Computed values

Sr4V3O9 (Immm, orthorhombic)
functional: PBE
compression modulus: 128 GPa

TaCoGa8 (Pm-3m, cubic)
functional: r2SCAN
G-modulus: 60 GPa
elastic modulus (E): 148 GPa

KCrVF6 (I-4m2, tetragonal)
functional: r²SCAN+U
calculated density: 3.22 g/cm^3

NaTaSe2 (P63/mmc, hexagonal)
functional: r²SCAN+rVV10
ΔH_f: -1.09 eV/atom

La2Ir5B4 (Fmmm, orthorhombic)
functional: r2SCAN
G-modulus: 120 GPa
elastic modulus (E): 303 GPa

ErCl3 (Pnma, orthorhombic)
functional: r2SCAN
calculated density: 4.66 g/cm^3
energy above the convex hull of competing phases: 56 meV/atom
expt.: ErCl3 (monoclinic, C2/m): density = 3.77 g/cm³ (298 K, X-ray density)

Ti9O11 (P1, triclinic)
functional: r²SCAN+U
highest magnetic moment on any atom: 1.16 Bohr magnetons
magnetization: 0.11 T

LiFe2F6 (P2, monoclinic), transition: Curie
functional: r²SCAN+U fit to orders, mean field
MFA Curie temperature from a fit to different magnetic orderings: 150 K

Li2BaCaH6 (P4/mmm)
functional: r²SCAN+rVV10
ΔH_f: -0.60 eV/atom

ordered NbI3.5Cl0.5 (Cc, monoclinic)
functional: HSE06
calculated E_g: 1.28 eV

CaZnSi2O6 clinopyroxene
functional: r2SCAN
calculated density: 3.85 g/cm^3
energy above the convex hull of competing phases: 10 meV/atom
cohesive energy: 5.87 eV/atom

SrFe2P4 (I4/mmm)
functional: r2SCAN
calculated density: 4.61 g/cm^3
energy above the convex hull of competing phases: 98 meV/atom
cohesive energy: 4.10 eV/atom
electronic density of states at the Fermi level N(E_F): 0.43 per eV per atom

CdTiI6 (R3, rhombohedral)
functional: r²SCAN+D4
ΔH_f: -0.78 eV/atom

BaEuAuAs (F-43m, cubic)
functional: PBE
ΔH_f: -0.95 eV/atom

UPdAs (P63/mmc, hexagonal)
functional: the Hubbard-I limit (on PBEsol, with multiplets scaled as the lanthanides' are)
Hubbard-I f-ion valence: 3
energy cost of promoting an electron from the occupied bands into the f states within Hubbard-I: 4.3 eV

CsTcO(OH)F2 (Pnma)
functional: r2SCAN
magnetic moment: 0.00 μB/atom

Pb3MnS4 (P4/nmm)
functional: r2SCAN
ΔH_f: -0.73 eV/atom

CaPdPb (Pnma)
functional: r2SCAN
magnetic moment: 0.00 μB/atom

NiAuF5 (P4/mmm)
functional: r²SCAN+U
calculated density: 4.88 g/cm^3

KNaSe (Pnma, orthorhombic)
functional: r²SCAN+rVV10
calculated density: 2.85 g/cm^3
energy above the convex hull of competing phases: -44 meV/atom
cohesive energy: 2.90 eV/atom

RbPbSb (Imm2, orthorhombic)
functional: r²SCAN+rVV10
remark: without LO-TO splitting
top zone-centre optical mode: 162 cm⁻¹

Tl2PbTe2 (R-3m, rhombohedral)
functional: rev-vdW-DF2
ΔH_f: -0.29 eV/atom

CsGeBr2Cl (Cm, monoclinic)
functional: rev-vdW-DF2
calculated density: 3.99 g/cm^3
energy above the convex hull of competing phases: -1 meV/atom

YZrO2N (Pna21, orthorhombic)
functional: r2SCAN
magnetic moment: 0.00 μB/atom

LiW6Ge (Pm-3, cubic)
functional: r2SCAN
ΔH_f: 0.25 eV/atom

In2SeS (R3m)
functional: r2SCAN
calculated density: 4.86 g/cm^3
energy above the convex hull of competing phases: 7 meV/atom
cohesive energy: 3.26 eV/atom

Li2PtH6 (Fm-3m)
functional: HSE06
calculated direct band gap: 5.64 eV

Li2ZrPd2As2 (R-3m, rhombohedral)
functional: r2SCAN
energy above the convex hull of competing phases: 21 meV/atom

KLiPbCl6 (R3, rhombohedral)
functional: r²SCAN+rVV10
average volume per atom: 27.1 Å^3/atom

Rb2PbCl6 (Fm-3m)
functional: r²SCAN+rVV10
calculated density: 3.77 g/cm^3
energy above the convex hull of competing phases: -46 meV/atom
cohesive energy: 3.04 eV/atom

Cs4Au3F13 (C2)
functional: r2SCAN
ΔH_f: -2.03 eV/atom

MnCrO3(OH) (Pm)
functional: r2SCAN
elastic modulus (E): 318 GPa